DFT results

According to DFT-HSE06, Ca₂LaAgS₄ (No. 10) has a calculated electronic band gap of 1.96 eV.